Computed values

Within r2SCAN+rVV10, a surface Ir atom (bonded to O and 9 Ir, and to Sn of the adsorbate; 1.1 Å below the adsorbate-free surface's top heavy atom) beside intact adsorbed SnCl4 on Ir(111)-(2×2) with 0.25 ML of O in fcc sites (surface coverage 0.98 nm⁻²) (remark: at best metastable, as a reacted form is lower) is found to have a bonded Ir–O distance of 2.09 Å, a lower end of the Ir–Ir bond-length range of 2.61 Å, a length of the longest iridium–iridium bond of 2.93 Å and a substrate–adsorbate bond distance d(Ir–Sn) of 2.60 Å.